| compound | symmetry | case | functional | remark | result |
|---|---|---|---|---|---|
| silicon carbide | F$\bar{4}$3m | antiphase boundary on (110), laterally shifted from the ideal geometry, n = 10×10²⁰ cm⁻³ | PBEsol on r2SCAN geometries | not checked against measurements | fault energy 2023 mJ/m² |
| SiI4 adsorbed on bare C54-TiSi2(001) | - | coverage 0.64 per nm², reacted: split into Si (on Si and Ti) and 4 × I (on Ti), 4 I-Si bonds opened | r2SCAN+rVV10 | not checked against measurements; the thin slab distorts; the surface is metastable, as it has a lower form; other products may be lower | reactive adsorption energy from the gas (negative if exothermic) -6.47 eV |
| OH-terminated amorphous InGaZnO$_{4}$ (6.9 OH nm⁻²) | - | Cl atom (bonded to Si, and to Zn of the surface) of intact adsorbed Si2Cl6, areal coverage of 0.86 per square nanometer | PBEsol ΔSCF on r2SCAN+rVV10 geometries | not checked against measurements; one small patch, and a learned potential made the glass; the surface is metastable, as it has a lower form; at best metastable, as a reacted form is lower; a bond of the surface opens | core-level Cl 2p3/2 binding-energy shift (relative to Cl bonded to Si in gaseous Si2Cl6) -2.75 eV |
| Zn2SnO4 | P4122 | B on Zn's site, on the 4a site with 6 O neighbours at a mean 2.13 Å | r²SCAN | - | Bader charge of the B atom (defect charge +1) 2.42 e |